DFT results

4H-silicon carbide, complex formed by a Si vacancy and substitutional vanadium on the Si site, 4H polytype, q = -1, S = 1, h and k sites of the Si sublattice, near-Cs symmetry by DD-PBE0 on HSE06 geometries -> net spin magnetization summed over all C sites 1.95 electrons, net spin magnetization summed over all Si sites 0.11 electrons, net spin magnetization summed over all V sites -0.06 electrons
monoclinic zirconium dioxide, substitutional Mn on the Zr site (Mn$_{Zr}$), total magnetic moment 3 μB for q = 0 and 4 μB for q = -1 by HISS (remark: the host also self-traps holes; such values missed their lab check) -> vertical emission energy for radiative hole capture at charge state -1 0.71 eV, vertical optical ionization energy, hole to the valence band, initial charge state 0 3.57 eV
initially bare Si(111), with adatoms and rest atoms (2×2), after adsorbing 7.8 HF per nm², removal of one surface atom as SiF4(g), 1.53 nm² cell by RPBE//r2SCAN+rVV10 (remark: not checked against measurements; a rebuilt layer, which a real surface needn't reach; an upper bound) -> E$_{removal}$ (easiest site found, any ligands from the surface) 0.56 eV
wurtzite GaN [P63mc], Ca on Ga's site next to interstitial Li, in its lowest form at each charge by DD-r2SCAN (remark: not checked against measurements) -> Ω$_{rel}$ at q = 0 15.6 Å³, slope of the defect formation energy versus biaxial strain in the (001) plane (tensile positive) for charge state 0 -355 meV/%, dE_f/dε for uniaxial stress ∥ [100] (ε > 0 in tension, q = 0, min. over orientations) -123 meV/%, strain derivative of the defect formation energy for uniaxial stress along [100] (tensile strain positive), charge state 0, maximum over defect orientations -113 meV/%
the reactant complex of the gas-phase ligand exchange SiH3N(CH3)2 + BBr3 → SiH2BrN(CH3)2 + BHBr2, singlet by ωB97X-D3(BJ) -> Si–H distance (bond broken in the reaction) 1.47 Å, Si-H Mayer bond order (bond broken by the reaction) 0.97, B–Br distance (bond broken in the reaction) 2.01 Å, B-Br Mayer bond order (bond broken by the reaction) 1.10, Si–Br separation for the bond created by the reaction 3.17 Å, Mayer bond order (MBO) of the Si–Br bond created during the reaction 0.09
HZO (HfZrO$_{4}$) [Pc], substitutional N on the O site (N$_{O}$), O position, neighbour shell 2 Hf + 2 Zr averaging 2.19 Å, spin moment 1 μB at q = 0, 0 μB at q = -1, metastable at q = 0 by DD-r2SCAN (remark: one charge is never the lowest (negative U); such values missed their lab check) -> vertical photoluminescence energy for electron capture at charge 0 3.06 eV, vertical optical transition energy for electron ionization at q = -1 5.56 eV
interstitial H near the interface of Si3N4 on Si(001), 0.4 Å into the amorphous Si3N4 from interface 1, bonded to 1 N at charge +1, bonded to 1 Si at charge -1, Fermi level at the VBM of Si, against H2 molecules by HISS (remark: one site in one model; its rebonding leaves an atom further out short of a bond; not checked against measurements) -> formation energy of the defect with charge q = 0 1.31 eV
aqueous cleavage of the Ga-O bond of Ga(OH)2(H2O)-OIn(OH)2(H2O) (a cluster model of an oxide of In, Ga, Zn or Sn, such as IGZO or ITO) by HF with H3O⁺, explicit solvation by 3 extra waters, 1 molar etchant in preassociated form, bond from metal to entering group formed first by ωB97M-V/SMD//B3LYP-D4 (remark: this method missed its lab check; includes the metal's uptake of water; the metal may hold too few waters; forms with a further bridge, which can be much lower, were left out) -> Gibbs energy change ΔG for forming the prereaction complex from the separated reactants at 25 °C -118.0 kJ/mol, G$_{rel}$ of the 1st TS (forming Ga–F bond, 25 °C, zero at separated reactants) -94.1 kJ/mol, ΔG of the intermediate vs. separated reactants (bond intact, new ligand other than H2O on the metal, 25 °C) -120.5 kJ/mol, G(TS2) − G(separated reactants) for the Ga–O bond-breaking step at 25 °C -91.4 kJ/mol, product-complex free energy at 25 °C, referenced to the free reactants -111.7 kJ/mol